* TbNi4Au (F-43m): r2SCAN meta-GGA E_p,mid/E_p,max of the three principal plasma energies 1, α_sol (flat surface) 37 %, visible light transmission (VLT) at 10 nm film thickness 21 %, localised surface plasmon Q factor (−ε_1/ε_2) for 633 nm light 0.37, optical reflectivity at a wavelength of 633 nm 65 %, reflectance difference between polarizations at 633 nm 0 points